{"formula": "MgGa2SeSTe2", "sg": "No. 1", "xc": "DFT-LDA", "effective mass of electrons [m_e]": 0.16}
{"formula": "Bi2In3SbTe9", "sg": "No. 8", "xc": "HSE06+D3", "calculated energy gap [eV]": 0.32}
{"formula": "Ir3Co4Pt", "sg": "P4mm", "case": "(110) surface, 5.6 Å film", "xc": "DFT (PBEsol)", "calculated energy gap [eV]": 0.00}
{"formula": "MgVRu2", "sg": "No. 123", "xc": "DFT (PBEsol)", "volume [A^3/atom]": 13.9}